Gd-Ir-In compound GdIrIn in P31m
functional: HSEsol
DOS near E$_{F}$ (about ±0.4 eV): 0.517 states/eV per atom
spin polarization around the Fermi energy: 9.81 %
highest spin moment of any atom: 7.121 μ_B

MgCuInTe3 in Cm, (010) surface, 8.9 Å film
functional: DFT-LDA
EA: 4.07 eV